Compound; System; Functional; Remark; Core-level Ir 4f7/2 binding-energy shift (relative to Ir bonded to 6 O in gaseous Ir(acac)3, after adding the adsorbate-free surface's work function) [eV]
Ir(111) (clean surface); Ir atom (bonded to 6 O) of intact adsorbed Ir(acac)3, at a coverage of 0.63/nm²; RPBE ΔSCF on r²SCAN+rVV10 geometries; "not checked against measurements; less sure for a transition metal in a compound"; -0.09